intermetallic Lu$_{2}$NiRu [Fm$\bar{3}$m], wavelength: 633, thickness: 10 | DFT (PBEsol) | CIELAB chroma C*$_{ab}$: 7 | flat-surface absorptance averaged over the solar spectrum: 41 % | visible light transmittance of a film 10 nm thick: 35 % | spectral bandwidth of optical hyperbolicity: 0.00 eV | reflectivity difference ΔR between polarisations at λ = 633 nm: 0 points | average 400–700 nm optical absorption per particle volume for a small spherical nanoparticle in water: 18.0 μm² per μm³
CaMgCd4 [F-43m], wavelength: 300, thickness: 10 | DFT (PBEsol) | CIELAB chroma C*$_{ab}$: 1 | flat-surface absorptance averaged over the solar spectrum: 20 % | visible light transmittance of a film 10 nm thick: 23 % | spectral bandwidth of optical hyperbolicity: 0.00 eV | reflectivity difference ΔR between polarisations at λ = 300 nm: 0 points
intermetallic Y$_{2}$Os$_{3}$Be [R$\bar{3}$m], wavelength: 450, thickness: 10 | DFT (PBEsol) | CIELAB chroma C*$_{ab}$: 4 | flat-surface absorptance averaged over the solar spectrum: 35 % | visible light transmittance of a film 10 nm thick: 20 % | spectral bandwidth of optical hyperbolicity: 0.00 eV | reflectivity difference ΔR between polarisations at λ = 450 nm: 10 points
intermetallic Y$_{5}$In$_{3}$ [P6$_{3}$/mcm], wavelength: 633, thickness: 10 | DFT (r2SCAN) | CIELAB chroma C*$_{ab}$: 13 | flat-surface absorptance averaged over the solar spectrum: 48 % | visible light transmittance of a film 10 nm thick: 37 % | spectral bandwidth of optical hyperbolicity: 0.00 eV | reflectivity difference ΔR between polarisations at λ = 633 nm: 8 points
calcium magnesium silicide (CaMg$_{2}$Si$_{3}$) [P6/mmm], wavelength: 250, thickness: 10 | DFT (PBEsol) | CIELAB chroma C*$_{ab}$: 7 | flat-surface absorptance averaged over the solar spectrum: 30 % | luminous transmittance T$_{lum}$ at a film thickness of 10 nm: 26 % | spectral bandwidth of optical hyperbolicity: 0.00 eV
CaLuRh4 [F-43m], wavelength: 633, thickness: 10 | DFT (PBEsol) | CIELAB chroma C*$_{ab}$: 7 | flat-surface absorptance averaged over the solar spectrum: 31 % | visible light transmittance of a film 10 nm thick: 23 % | spectral bandwidth of optical hyperbolicity: 0.00 eV | reflectivity difference ΔR between polarisations at λ = 633 nm: 0 points | average 400–700 nm optical absorption per particle volume for a small spherical nanoparticle in water: 15.4 μm² per μm³
cesium palladium cadmium sulfide (CsPd$_{5}$CdS$_{2}$) [P4/mmm], wavelength: 633, thickness: 10 | DFT (PBEsol) | CIELAB chroma C*$_{ab}$: 14 | flat-surface absorptance averaged over the solar spectrum: 46 % | visible light transmittance of a film 10 nm thick: 32 % | spectral bandwidth of optical hyperbolicity: 0.00 eV | reflectivity difference ΔR between polarisations at λ = 633 nm: 24 points
intermetallic CaPd$_{2}$Sn$_{2}$ [P$\bar{4}$m2], wavelength: 633, thickness: 10 | DFT (PBEsol) | CIELAB chroma C*$_{ab}$: 26 | flat-surface absorptance averaged over the solar spectrum: 30 % | visible light transmittance of a film 10 nm thick: 51 % | spectral bandwidth of optical hyperbolicity: 0.00 eV | reflectivity difference ΔR between polarisations at λ = 633 nm: 2 points
scandium copper silicide (ScCuSi) [Pnma], wavelength: 633, thickness: 10 | DFT (PBE) | CIELAB chroma C*$_{ab}$: 5 | flat-surface absorptance averaged over the solar spectrum: 47 % | luminous transmittance T$_{lum}$ at a film thickness of 10 nm: 27 % | spectral bandwidth of optical hyperbolicity: 0.00 eV
intermetallic MgSn [P4/mmm], wavelength: 532, thickness: 10 | DFT (PBEsol) | CIELAB chroma C*$_{ab}$: 5 | flat-surface absorptance averaged over the solar spectrum: 18 % | visible light transmittance of a film 10 nm thick: 18 % | spectral bandwidth of optical hyperbolicity: 0.10 eV | reflectivity difference ΔR between polarisations at λ = 532 nm: 16 points
PtAsS [P2$_{1}$3], wavelength: 633, thickness: 200 | DFT (PBEsol) | CIELAB chroma C*$_{ab}$: 7 | flat-surface absorptance averaged over the solar spectrum: 52 % | visible light transmittance of a film 200 nm thick: 0.0 % | spectral bandwidth of optical hyperbolicity: 0.00 eV | reflectivity difference ΔR between polarisations at λ = 633 nm: 0 points
YRuSiH [P4/nmm], wavelength: 633, thickness: 10 | DFT (r2SCAN) | CIELAB chroma C*$_{ab}$: 14 | flat-surface absorptance averaged over the solar spectrum: 51 % | luminous transmittance T$_{lum}$ at a film thickness of 10 nm: 33 % | spectral bandwidth of optical hyperbolicity: 0.00 eV
barium gallium germanide (BaGa$_{3}$Ge) [I4mm], wavelength: 200, thickness: 10 | DFT (r2SCAN) | CIELAB chroma C*$_{ab}$: 3 | flat-surface absorptance averaged over the solar spectrum: 38 % | visible light transmittance of a film 10 nm thick: 16 % | spectral bandwidth of optical hyperbolicity: 0.00 eV | reflectivity difference ΔR between polarisations at λ = 200 nm: 2 points
CaPtAl6 [P4/mmm], wavelength: 633, thickness: 10 | DFT (PBE) | CIELAB chroma C*$_{ab}$: 1 | flat-surface absorptance averaged over the solar spectrum: 37 % | visible light transmittance of a film 10 nm thick: 17 % | spectral bandwidth of optical hyperbolicity: 0.00 eV | reflectivity difference ΔR between polarisations at λ = 633 nm: 4 points
calcium rhodium phosphide (CaRh$_{2}$P$_{2}$) [I4/mmm], wavelength: 800, thickness: 10 | DFT (PBEsol) | CIELAB chroma C*$_{ab}$: 5 | flat-surface absorptance averaged over the solar spectrum: 47 % | visible light transmittance of a film 10 nm thick: 32 % | spectral bandwidth of optical hyperbolicity: 0.00 eV | reflectivity difference ΔR between polarisations at λ = 800 nm: 15 points
intermetallic Zr$_{2}$Pd [I4/mcm], wavelength: 633, thickness: 10 | DFT (PBEsol) | CIELAB chroma C*$_{ab}$: 6 | flat-surface absorptance averaged over the solar spectrum: 34 % | visible light transmittance of a film 10 nm thick: 23 % | spectral bandwidth of optical hyperbolicity: 0.00 eV | reflectivity difference ΔR between polarisations at λ = 633 nm: 6 points | average 400–700 nm optical absorption per particle volume for a small spherical nanoparticle in water: 15.6 μm² per μm³